First-principles data

Y4As3Te (Pmmm), neutral missing Te atom (v_Te), 32-atom cell, from the pure elements | DFT (r2SCAN) | formation energy 3.7 eV
LiCrGe2O6 (C2/c), (001) surface, 10.2 Å film | hybrid DFT (HSE06) | net magnetic moment 0.3 μB/atom